When wurtzite AlN with Mg on 16.7% of the cation sites and Ta on 8.33% of the cation sites ((0001) film at 0% biaxial strain, one quasi-random Al36Mg8Ta4N48 cell) is calculated with r2SCAN+rVV10 (remark: this method missed its lab check), the k_t² is 11.2 %. We ran DFT (r2SCAN) on wurtzite Al0.83Sc0.17N with In on 4.17% of the cation sites (stress-free, one quasi-random Al38Sc8In2N48 cell) (remark: the same calculation in r2SCAN+rVV10 missed its lab check) and found that its k_t² is 10.2 %. When Sc-doped wurtzite GaN with Sc on 50% of cation sites, confined to alternate (0001) planes (stress-free, Ga24Sc24N48 cell) is calculated with DFT (PBEsol) (remark: not checked against measurements), the k_t² is 10.0 %. We ran DFT (PBEsol) on wurtzite AlN doped with 25% Sc on the cation sites ((0001) film at +3% biaxial strain, one quasi-random Al36Sc12N48 cell) (remark: the same calculation in r2SCAN+rVV10 missed its lab check) and found that its k_t² is 37.9 %. When Sn-substituted wurtzite Zn₀.₆₇Mg₀.₃₃O (cation-site fraction 2.08%) with compensating cation vacancies (cation-site fraction 2.08%) (stress-free, one quasi-random Zn30Mg16SnO48 cell) is calculated with DFT (r2SCAN) (remark: not checked against measurements; linear only in small strains; functionals disagree widely), the k_t² is 24.4 %. When wurtzite GaN with 12.5% Ca and 12.5% Hf on the cation sublattice (stress-free, one quasi-random Ga36Ca6Hf6N48 cell) is calculated with DFT (PBEsol) (remark: not checked against measurements), the k_t² is 5.9 %. We ran DFT (r2SCAN) on wurtzite AlN with Yb on 33.3% of the cation sites (stress-free, one quasi-random Al32Yb16N48 cell) (remark: the same calculation in r2SCAN+rVV10 missed its lab check) and found that its k_t² is 15.1 %. When wurtzite AlN with Ti on 2.08% of the cation sites and C on 2.08% of the anion sites (stress-free, one quasi-random Al47TiCN47 cell) is calculated with DFT (r2SCAN) (remark: the same calculation in r2SCAN+rVV10 missed its lab check), the k_t² is 6.5 %. When wurtzite AlN with 8.33% Zn and 8.33% Ti on the cation sublattice ((0001) film at -3% biaxial strain, one quasi-random Al40Zn4Ti4N48 cell) is calculated with DFT (PBEsol) (remark: the same calculation in r2SCAN+rVV10 missed its lab check), the k_t² is 3.3 %. We ran r2SCAN+rVV10 on Zr-substituted wurtzite GaN (cation-site fraction 12.5%) with compensating cation vacancies (cation-site fraction 4.17%) (stress-free, one quasi-random Ga40Zr6N48 cell) (remark: not checked against measurements) and found that its k_t² is 6.2 %. We ran DFT (LDA) on Ga-substituted wurtzite Zn₀.₆₇Mg₀.₃₃O (cation-site fraction 12.5%) with compensating cation vacancies (cation-site fraction 6.25%) (stress-free, one quasi-random Zn23Mg16Ga6O48 cell) (remark: not checked against measurements) and found that its k_t² is 20.3 %. We ran r2SCAN+rVV10 on wurtzite Al₀.₆₇Sc₀.₃₃N doped with 16.7% B on the cation sites ((0001) film at +2% biaxial strain, one quasi-random Al24Sc16B8N48 cell) (remark: this method missed its lab check) and found that its k_t² is 23.9 %.